Within BLYP, Ta6CN2 in P312, no. 149 ((10-10)-plane biaxial strain: +1.6%) is found to have a volume of 14.3 Å³/atom.